Formula	Symmetry	System	Functional	Remark	Result
calcium metavanadate	C2/m	Cd substituting for vanadium, 1-in-6 replacement	PBEsol+SOC	-	total magnetization of the cell 2.999 μ_B; maximum local spin moment 0.885 μ_B; largest magnitude of the atomic orbital moment μ$_L$ 0.016 μ_B
Al$_6$N$_5$P	P31m	C substituting for P, 1-in-6 replacement	DFT-PBEsol	-	total magnetization of the cell 0.933 μ_B; maximum local spin moment 0.063 μ_B
In$_5$Ga$_2$PSb$_6$	Cm	neutral Ga monovacancy (site 1 of 2), simulation box of 42 atoms	BEEF-vdW	doubtful	total magnetization of the cell 0.933 μ_B
Y$_2$Sc$_5$GaN$_8$	C222	neutral N self-interstitial, simulation box of 32 atoms	DFT (LDA)	doubtful: the moment doesn't fit the electron count, so bands are partly filled on this k-mesh	total magnetization of the cell 0.846 μ_B; maximum local spin moment 0.222 μ_B